* SrAg2Ga (R-3m), -0.8% uniaxial strain along [1-100]: r²SCAN density of states within about 0.2 eV of the Fermi energy 0.467 states/eV per atom, mean Fermi velocity ⟨vF⟩ 7.059 10⁵ m/s, E(ε) − E(0) 0.479 meV per atom, uniaxial stress (tension positive) -0.637 GPa
* orthorhombic La6InPb3 (Pmm2): PBEsol (remark: doubtful) density of states within about 0.2 eV of the Fermi energy 1.169 states/eV per atom
* rutile SnO2 (P42/mnm): r²SCAN+D3(BJ) calculated lowest direct bandgap 1.844 eV; vs measured: band gap = 3.6 eV (n-type)
* RbSnBr3 (R-3c): PET-OMAD-S (machine-learned potential) ΔHf -1.30 eV per atom
* tetragonal ordered Ba0.5Ca0.5RhGe (P4mm): PBEsol stiffness matrix element C33 24.53 GPa, stiffness matrix element C44 24.06 GPa, directionally averaged bare plasma frequency 3.015 eV, unscreened plasma energy in the basal plane 2.815 eV, ωp ∥ c 3.381 eV, orientationally averaged ρλ figure of merit 19.62 10⁻¹⁶ Ω m²
* cubic Ba2AgAs (Fm-3m): HSE06 calculated VBM–CBM gap 0.51 eV
* ScZrCoZn (P4mm): HSE06 bulk modulus B 97 GPa
* rhombohedral ordered In0.2Al0.8As0.2Sb0.8 (R3m): r²SCAN softest optical mode frequency at q = 0 (negative if unstable) 35.89 cm⁻¹
* rhombohedral KNa2Au3SbP (R3m): r²SCAN volume per atom 25.0 A^3/atom
* rhombohedral In4Ga3P3As4 (R3m): PBEsol ΔHf -0.23 eV per atom
* trigonal La3Sb2Te (P-3m1): r²SCAN ρ0λ along c 31.32 10⁻¹⁶ Ω m²
* monoclinic ordered Hg0.25Zn0.75S (Cm), at a pressure of 2 GPa: PBEsol volume per atom 20.1 A^3/atom
* tetragonal Cs3Au2I (P4/mmm): DSH calculated VBM–CBM gap 2.37 eV
* orthorhombic CaAuAgSi2 (F222): PET-MAD-S 1.6 (machine-learned potential) highest Γ-point phonon frequency of the simulation cell 437.1 cm⁻¹
* tetragonal ordered K0.5Li0.5BO2 (I-4): r²SCAN+D3(BJ)-ATM electron band mass 0.66 m_0
* orthorhombic Zn4Al (Cmmm), constrained to the Au4Al lattice: PBEsol density of states within about 0.2 eV of the Fermi energy 0.312 states/eV per atom, directionally averaged bare plasma frequency 8.138 eV, orientationally averaged ρλ figure of merit 9.341 10⁻¹⁶ Ω m²
* hexagonal TiSn2C3 (P6_3mc): PET-MAD-S 1.6+D3(BJ) (machine-learned potential) softest optical mode frequency at q = 0 (negative if unstable) 48.97 cm⁻¹, lattice thermal conductivity at 300 K, averaged over x, y and z 71.40 W/m·K, in-plane (⊥ c) lattice thermal conductivity at 300 K 87.42 W/m·K, c-axis lattice thermal conductivity at 300 K 39.34 W/m·K, average lattice thermal conductivity of the isotopically pure crystal at 300 K 98.54 W/m·K
* orthorhombic ordered PbSnS0.5Se1.5 (Pmm2), +0.75% axial strain in the [010] direction: PBEsol volume per atom 26.8 A^3/atom
* Li4OBr2 (I4/mmm), +2.25% uniaxial strain along [110]: HSE06 softest optical mode frequency at q = 0 (negative if unstable) 80.02 cm⁻¹
* monoclinic I2Br (C2), under uniaxial strain of +3% in the [010] direction, other dimensions fixed: HSE06+D3 (remark: doubtful: it relaxed to a cell whose proportions differ from the given one's by over 8%) calculated VBM–CBM gap 2.28 eV
* orthorhombic AgPSnS4 (Imma): PET-OMAD-S (machine-learned potential) GH 20.90 GPa, E_VRH 56.99 GPa, νH 0.363, longitudinal acoustic velocity (polycrystalline average) 4.661 km s⁻¹, polycrystalline shear wave velocity 2.162 km s⁻¹, Debye characteristic temperature from elastic data 265.0 K
* hexagonal Y3Au2CuAl3 (P-62m): TM (remark: doubtful: it includes the strain energy of another functional's geometry) ΔHf -0.66 eV per atom
* tetragonal ZrTiPd (I4mm): PET-OMat-S (machine-learned potential) stiffness matrix element C44 58.47 GPa, νH 0.362, longitudinal acoustic velocity (polycrystalline average) 4.816 km s⁻¹, polycrystalline shear wave velocity 2.240 km s⁻¹, Debye characteristic temperature from elastic data 285.5 K
* In3AlSbAs3 (Pmm2): r²SCAN electron band mass 0.03 m_0
* W2Ge (P-3m1): BEEF-vdW volume per atom 16.3 A^3/atom
* rhombohedral BaCu2Ni (R3m): HSEsol volume per atom 20.1 A^3/atom
* tetragonal CuAgB2S4 (I-4), biaxial ε∥ = +1.2%, (100) plane: r²SCAN E(ε) − E(0) 1.990 meV per atom, mean in-plane stress σ∥ (positive = tensile) 1.743 GPa
* orthorhombic MgPd5 (Cmmm), at a pressure of 4.5 GPa: MS2 density of states within about 0.2 eV of the Fermi energy 0.937 states/eV per atom
* tetragonal Ge13C (I-4m2), under biaxial strain of +2% in the (001) plane, other dimensions fixed: r²SCAN+SOC density of states within about 0.4 eV of the Fermi energy 0.083 states/eV per atom
* rhombohedral magnesium cyanamide (R-3m): PBEsol lattice thermal conductivity at 300 K, averaged over x, y and z 23.59 W/m·K, in-plane (⊥ c) lattice thermal conductivity at 300 K 22.20 W/m·K, c-axis lattice thermal conductivity at 300 K 26.39 W/m·K
* triclinic Sc4La3GaO12 (P-1): PBEsol volume per atom 13.5 A^3/atom
* tetragonal Co4Ni3Pt3Cu2 (I4/mmm): PET-OMat-S (machine-learned potential) volume per atom 12.3 A^3/atom